Simulation summary

A defect pair of a vanadium dopant on a silicon site and a silicon vacancy in 4H-silicon carbide (4H polytype, charge -2, spin 1/2, on the hexagonal site of Si and the quasi-cubic site of Si, about C1 symmetry, nucleus: V with 4 C at 1.77 to 2.08 Å, part of the defect, 4.38 Å from the atom with the most spin) was studied in HSE06 (remark: transition-metal guests' couplings missed their lab check; the ground state is unsure; the orbital term is left out, and may be large), where its isotropic ⁵¹V hyperfine coupling constant equals 3.11 MHz and its vanadium-51 axial hyperfine parameter b (with A∥ = a + 2b) equals 5.86 MHz.